First-principles data

zinc-blende GaAs [F-43m], N on As's site next to interstitial H, charge 0, spin 1/2, about C3v symmetry, nucleus: H with 1 N at 1.04 Å, part of the defect, 2.19 Å from the atom with the most spin
functional: DFT-HSE06
principal ¹H hyperfine value (smallest in size): 15.6 MHz
principal ¹H hyperfine value (middle in size): -50.2 MHz
principal ¹H hyperfine value (largest in size): -50.2 MHz

CHOH adsorbed on Ru(0001) precovered with 3.1 Me-amd per nm², 1.59 nm² cell, Me-amd: N,N'-dimethylacetamidinate
functional: rev-vdW-DF2
remark: this method missed its lab check on clean surfaces; an adsorbed state may be short-lived
formation energy (against CH4(g), H2O(g) and H2(g)): 1.44 eV

hydroxylated α-cristobalite SiO2(101) (single silanols, 4.9 OH/nm²), C atom (in CH3F4W; bonded to 3 H and W) of the adsorbed product of the step O-WF5* + AlMe3 → O-WMeF4* + AlMe2F (earlier: WF6 binds at O-H and loses F as HF), coverage 0.61 per nm²
functional: PBEsol ΔSCF on r²SCAN+rVV10 geometries
remark: its lab check passed, but had no case like this; the product may have lower forms
core-level C 1s binding energy (from the vacuum level of the adsorbate-free surface, calibrated to one measured line): 289.83 eV

layered hexagonal (held flat) Al0.75Sc0.25N with Si on 6.25% of the cation sites and compensating vacancies on 2.08% of the cation sites, clamped to the wurtzite phase's (0001) plane at -2% biaxial strain, one quasi-random Al32Sc12Si3N48 cell
functional: DFT-PBEsol
remark: not checked against measurements
energy relative to the wurtzite film: 376.5 meV per formula unit

C dangling bond (backed by three Si, a C adatom over a second-layer C) near the interface of SiO2 on the polar faces of 4H-SiC (model 2), 0.5 Å into the amorphous SiO2 from interface 1, the Si face, (0001), of 4H-SiC against SiO2, total charge 0, reaction: C• + H2 → C-H + H
functional: r²SCAN+rVV10
remark: one path at one site in one model; the released atom ends up bonded, not free; the same calculation in HSE06 missed its lab check
energy of the initial state relative to the neutral dangling bond alone and H2 in the gas: 0.30 eV
energy of the transition state relative to the neutral dangling bond alone and H2 in the gas: 0.55 eV
energy of the final state relative to the neutral dangling bond alone and H2 in the gas: -2.33 eV

unmodified AlN (10-10) surface, ordered monolayer of the amine C6H7N (R-NH2 → RNH2*, R = phenyl), 3.24 molecules per nm², 1 per cell
functional: optB88-vdW on rev-vdW-DF2 geometries
remark: not checked against measurements; protons moved, so the layer isn't quite the equation's product
reaction energy per molecule (from the uncoated surface and the gas, negative if favourable): -3.33 eV

Ge(110), with one F on each top Ge atom, etch step (*Ge)GeF3 + *Ge-F → *Ge + *Ge + GeF4(g) (GeF4 leaving, with a neighbour's F; once the site has reacted with 2 F2), 1.36 nm² cell
functional: HSE06-D3(BJ)//r²SCAN+rVV10
remark: its k-points omit Γ, so the gap may be too wide; may include the relief of strain in an etched pit; other bonds change too
computed gap of the thin slab with its surface states (after the step, with any gaseous product gone): 1.79 eV
highest occupied level of the slab (after the step, with any gaseous product gone, relative to vacuum): -7.50 eV
lowest unoccupied level of the slab (after the step, with any gaseous product gone, relative to vacuum): -5.71 eV

reaction Co(EtCp)2* → Co(EtCp)* + (EtCp)* on Si-terminated CoSi2(111) precovered with 8.1 H per nm², 1.49 nm² cell
functional: rev-vdW-DF2
remark: this method missed its lab check on clean surfaces' barriers; the layer has a lower arrangement that the search missed; the saddle is mainly another motion than the bond's breaking; it binds differently on the clean surface; the clean surface's value is doubtful
energy of the transition state less that on the clean surface, both relative to the gas: -0.17 eV

wurtzite Zn0.67Mg0.33O alloyed with Sr at 4.17% of the cation sites, stress-free, one quasi-random Zn30Mg16Sr2O48 cell, uniform polarization reversal through the layered hexagonal structure
functional: DFT-r2SCAN
remark: not checked against measurements
switching barrier: 69.2 meV per formula unit
energy of the reversed state relative to the start, with the dopants left in place: 0.9 meV per formula unit
spontaneous polarization (half the charge switched along c): 79.5 μC/cm²

amorphous gallium zinc oxide with an atomic Ga:Zn ratio of 5:1, Ga atom (bonded to 5 O; 2.56 Å from the defect) at interstitial H (charge +1; as a hydroxyl; nearest metals Ga at 2.4 Å, Zn at 2.5 Å, Zn at 2.5 Å, Ga at 2.6 Å and Ga at 2.8 Å)
functional: DFT-r2SCAN
remark: such values missed their lab check; a learned potential made the glass
quadrupole coupling C_Q of ⁷¹Ga: -7.4 MHz
field-gradient asymmetry η: 0.64

Hf0.5Zr0.5O2 (polar orthorhombic, No. 29) doped with Ga and P on 6.25% and 6.25% of the cation sites respectively, stress-free, one quasi-random Hf14Zr14Ga2P2O64 cell, single domain, axis 1 the long one and 3 along the polarization as counted from fluorite
functional: DFT-PBEsol
remark: not checked against measurements
piezoelectric constant d31: -3.6 pm/V
piezoelectric constant d32: -3.4 pm/V
piezoelectric constant d15: -1.8 pm/V
piezoelectric constant d24: 10.3 pm/V

H at the Σ7(321)[-111] symmetric tilt GB in bcc W, interstitial, 2.66 solute atoms per nm²
functional: PBEsol+SOC + Landauer transport
remark: the same calculation in r2SCAN missed its lab check on pure metals' clean boundaries; may not be converged
specific resistance added to the clean boundary's: 0 fΩ m²
specific resistance: 1.28 fΩ m²
mean electron reflection probability: 49.8 %
Landauer conductance per area: 0.3893 ×10¹⁵ S/m²

Sn diffusion along the coincidence-site-lattice interface between Ru(0001) and Ti-terminated TiN(111), matched at 16:13 surface cells, rotated by 13.9°, TiN strained by 0.3% and 0.3%
functional: RPBE
remark: the same calculation in r2SCAN missed its lab check; an idealized interface
energy of the substitutional Sn above the most stable state of Sn there: 0.00 eV
energy of the pair of substitutional Sn and a vacancy on Ru sites above the most stable state of Sn there: 1.26 eV

second intermediate in the aqueous cleavage of the Si-N bond of Si(NH2)(OH)2-N(SiH3)2 (a cluster model of silicon nitride) by HF with H3PO4, 3 further explicit waters, etchant at 1 mol/L, its parts already together, associative path; at this point: adduct
functional: ωB97M-V/SMD//B3LYP-D4
Si-N Wiberg bond order (bond to the leaving group): 0.45
intrinsic atomic orbital charge on the central Si: 1.89 e
intrinsic atomic orbital charge on the leaving N: -1.10 e
Si-F Wiberg bond order (new bond): 0.59

Si(CH3)(OH)2-OH + H2O reaction (aqueous, H3PO4-assisted, Si-O cleavage, low-k OSG cluster model), 3 further explicit waters, etchant at 1 mol/L, associative path
functional: ωB97M-V/C-PCM//B3LYP-D4
remark: this method missed its lab check
Gibbs energy barrier at 25 °C (largest rise from the reactants or any minimum reached first): 89.7 kJ/mol
log10 of the Eyring rate per bond in s⁻¹ (25 °C, 1 mol/L of etchant): -2.9

MoO2Cl2 adsorbed on diamond(111), with one H on each top C atom, coverage 1.14 per nm², intact
functional: HSE06-D3//r²SCAN+rVV10
remark: not checked against measurements; the gap nearly closes, so it's sensitive to the cell and method
adsorption energy (negative if bound): -0.46 eV

diantimony tritelluride (Sb2Te3), Te primary knock-on atom (PKA), tetradymite structure, bonded to 6 Sb, 140-atom cell at 0 K, at r2SCAN+rVV10's lattice, kicked along [0.09 0.91 -1 -0.23], 41° from pointing at a bonded neighbour, on a line that passes 0.9 Å from the Te atom 4.3 Å ahead, one trajectory after a recoil of 17.2 eV
functional: r²SCAN molecular dynamics
distance of the struck atom from its site (at 7.4 fs): 0.38 Å
distance of the struck atom from its site (at 11.87 fs): 0.60 Å
distance of the struck atom from its site (at 16.41 fs): 0.82 Å
distance of the struck atom from its site (at 23.5 fs): 1.16 Å
distance of the struck atom from its site (at 36.8 fs): 1.71 Å
distance of the struck atom from its site (at 53.2 fs): 2.25 Å

reaction MoO2(acac)2* → MoO(acac)2* + O* on Mo(110) precovered with 9.1 O per nm², 1.75 nm² cell, acac: acetylacetonate
functional: harmonic transition-state theory on rev-vdW-DF2
remark: this method missed its lab check on clean surfaces' barriers; the saddle is mainly another motion than the bond's breaking; may be too fast, as any rise to the separated fragments isn't counted
log10 of the forward rate constant in s⁻¹ (200 °C): 8.2
log10 of the forward rate constant in s⁻¹ (300 °C): 9.1
log10 of the forward rate constant in s⁻¹ (400 °C): 9.7
log10 of the reaction probability per collision from the gas (300 °C, if the layer doesn't block it): 0.0

amorphous HfF4, ligand transfer F* + SOCl2 → Cl* + SOFCl, which hands Cl to a top Hf atom (originally bonded to 6 F), 1.39 nm² cell
functional: transition-state theory on HSE06-D3(BJ)//r²SCAN+rVV10
remark: r2SCAN+rVV10 missed its lab check on barriers; a lower path may exist; one site of one small amorphous model; the barrier may be largely the molecule's release from another site; the products lie above the transition state
log10 of the rate of crossing the barrier in s⁻¹ (from the gas at 1 Torr, per free site, 150 °C): -1.0
log10 of the rate of crossing the barrier in s⁻¹ (from the gas at 1 Torr, per free site, 250 °C): -0.8
log10 of the rate of crossing the barrier in s⁻¹ (from the gas at 1 Torr, per free site, 350 °C): -0.6
log10 of the rate constant of crossing the barrier in s⁻¹ (from the adsorbed state, 150 °C): 0.5
log10 of the rate constant of crossing the barrier in s⁻¹ (from the adsorbed state, 250 °C): 2.8
log10 of the rate constant of crossing the barrier in s⁻¹ (from the adsorbed state, 350 °C): 4.3

amorphous multicomponent oxide with In, Ga and Zn cations in a mole ratio of 3:2:1, O atom (neighbours Ga at 1.93 Å (which has 5 O), Ga at 1.95 Å (5 O), In at 2.27 Å (6 O), In at 2.47 Å (6 O)), defect-free, quenched sample 7
functional: HSE06 ΔSCF on r²SCAN geometries
remark: not checked against measurements; a learned potential made the glass
core-level O 1s binding-energy shift (relative to its element's mean in the defect-free film): 0.08 eV

amorphous indium gallium oxide with an atomic In:Ga ratio of 1:5, O atom (bonded to 3 Ga; 2.71 Å from the defect) at interstitial H (charge -1; as a hydroxyl; nearest metals Ga at 2.3 Å, Ga at 2.5 Å, Ga at 2.6 Å, Ga at 2.7 Å and Ga at 2.9 Å)
functional: DFT-r2SCAN
remark: not checked against measurements; a learned potential made the glass; metals trap two of the electrons, and in HSE06 such forms are almost never as stable as charge +1; includes a lasting rearrangement of the glass; without the cell's charged background, about 0.2 eV higher per unit of positive charge; with the core hole its sign may differ
initial-state O 1s binding-energy shift (relative to its element's mean in the defect-free film): 0.06 eV
initial-state O 1s binding-energy shift (relative to the same atom without the defect): -0.11 eV

(111) surface of copper, initially bare, with 6.1 nitrogen atoms added per square nanometer, recoil ejection of N from the surface, kick along the outward normal to the N atom, which has 4 N-Cu bonds to the surface and lies 0.16 Å below the highest atom, 0.66 nm² cell at 0 K
functional: r²SCAN molecular dynamics
remark: this method missed its lab check on differences between elements' cohesive energies; from the kinematics of one elastic head-on hit from behind, so not a sputtering threshold
minimum He ion energy to give the threshold recoil: 8.71 eV
minimum Ne ion energy to give the threshold recoil: 6.22 eV
minimum Ar ion energy to give the threshold recoil: 7.83 eV
minimum Kr ion energy to give the threshold recoil: 12.3 eV
minimum Xe ion energy to give the threshold recoil: 17.3 eV
minimum electron energy to give the threshold recoil: 37.1 keV

4H-SiC [P63mc], Mg on Si's site next to vanadium (V, which isn't a vacancy) on Si's site, 4H polytype, charge -2, spin 1/2, on the quasi-cubic site of Si and the quasi-cubic site of Si, about C1 symmetry, nucleus: Si with 4 C at 1.82 to 1.90 Å, 3.05 Å from the atom with the most spin
functional: DFT-HSE06
remark: the isotropic part lacks core polarization
principal ²⁹Si hyperfine value (smallest in size): -27.0 MHz
principal ²⁹Si hyperfine value (middle in size): -27.4 MHz
principal ²⁹Si hyperfine value (largest in size): -31.3 MHz

oxygen vacancy (V_O) close to the interface between amorphous La2O3 and amorphous SiO2, 5.8 Å into the amorphous La2O3 from interface 2, at a site bonded to 3 La
functional: TASK
remark: one site in one model; a lower structure may be missing; the same calculation in HSE06 missed its lab check
effective correlation energy U (charge +1): 0.49 eV

hydroxylated wurtzite ZnO(0001) with 5.6×10¹⁴ cm⁻² bridging OH groups, reaction OH* + MeOH → OMe* + H2O (surface group's replacement), 1.08 nm² cell
functional: rev-vdW-DF2//r²SCAN+rVV10
remark: not checked against measurements; a barrierless path may exist; the polar slab has an unscreened field; the product isn't quite the equation's; the saddle may be that of another motion
activation barrier (from the adsorbed state): 0.03 eV
transition-state energy (relative to the separated reactants): -0.86 eV
reverse barrier (from the adsorbed products): 0.31 eV
overall barrier (largest rise from any state to a later one, desorption included): 1.24 eV

interstitial H near the interface of HfO2 on GaAs(110), 1.7 Å into the amorphous HfO2 from interface 2, the lower (110) face of GaAs against HfO2, bonded to 1 O at charge +1, bonded to 1 Ga + 1 Hf at charge -1, Fermi level at the VBM of GaAs, against H2 molecules
functional: DFT-r2SCAN
remark: one site in one model; its depth differs with its charge; not checked against measurements
formation energy (charge -1): 0.90 eV

amorphous In-Zn oxide (In:Zn = 1:5), O atom (bonded to 4 Zn; 2.90 Å from the defect) at an O vacancy (charge 0; the missing O was bonded to 1 In and 3 Zn; nearest metals Zn at 1.7 Å, Zn at 1.9 Å, Zn at 2.0 Å, In at 2.6 Å and Zn at 3.1 Å)
functional: DFT-r2SCAN
remark: not checked against measurements; a learned potential made the glass; it may ionize in a larger cell; with the core hole its sign may differ
initial-state O 1s binding-energy shift (relative to its element's mean in the defect-free film): 0.16 eV
initial-state O 1s binding-energy shift (relative to the same atom without the defect): 0.07 eV

clean TiN(100) slab, C atom (bonded to 2 F, and to N and Ti of the surface) of intact adsorbed CF2, coverage 0.86 per nm²
functional: PBEsol ΔSCF on r²SCAN+rVV10 geometries
remark: its lab check passed, but had no case like this
core-level C 1s binding energy (from the Fermi level, calibrated to one measured line): 288.03 eV

rutile GeO2 (P42/mnm) with Ce on 4.17% of the Ge sites (1.5×10²¹ cm⁻³), periodic array of neutral dopants, at the undoped r2SCAN lattice, site symmetry mmm, no spin-orbit coupling
functional: HSE06 on r²SCAN geometries
remark: this method missed its lab check; another form is close in energy, and other methods may prefer it
computed change in the band gap on doping (between the host-like band edges): 0.260 eV

rutile TiO2 with 1 Zn for Ti and 1 interstitial Zn in 16 formula units, lowest arrangement found, stress-free, space group Cm, the ideal rutile cell's axes a ≤ b, single domain at 0 K and fixed strain
functional: DFT (LDA)
remark: the same calculation in r2SCAN+rVV10 missed its lab check; the rutile cell can't hold a distortion that may lower it; undoped rutile TiO2 comes out much too soft
permittivity between fields of ±1 MV/cm (along c): 146
polarization induced by 1 MV/cm (along c): 12.84 μC/cm²
energy density stored at 1 MV/cm (along c): 6.34 J/cm³

O_i in a-In-Ga-O (In:Ga = 3:1), at a site where it rests at charge 0 as a peroxide ion, with O bonded to In at 2.11 Å, In at 2.13 Å, and O bonded to In at 2.12 Å, Ga at 2.14 Å
functional: HSE06 (relaxed in HSE06)
remark: a learned potential made the glass; not checked against measurements, and a related check on crystals missed; one site in one model; includes a lasting rearrangement of the glass
transition level below conduction band (0/-1): 0.62 eV
transition level below conduction band (-1/-2): 1.05 eV
transition level above valence band (0/-2): 1.46 eV
transition level above valence band (0/-1): 1.68 eV
transition level above valence band (-1/-2): 1.25 eV

reaction of SiH(CH3)3 with CH3SH to form Si(CH3)3(SCH3) and H2 in the gas phase
functional: CCSD(T)//ωB97X-D3(BJ)
remark: the same calculation in ωB97M-V missed its lab check on activation energies
activation enthalpy at 298 K (from separated reactants, singlet path): 189.4 kJ/mol